DFT results

## bismuth selenide (Bi₄Se) in R3̄m, rhombohedral
r2SCAN+D4 results
K_0: 31 GPa

## Be₂GeSiAs₄ in I4̄, tetragonal
r2SCAN+rVV10 results
K_0: 82 GPa

## Na-La-Lu compound NaLa₂Lu₃ in P3̄m1, trigonal
r²SCAN results
K_0: 26 GPa

## gold gallium germanide (Au₄Ga₂Ge₇) in Amm2, orthorhombic
r²SCAN results
K_0: 80 GPa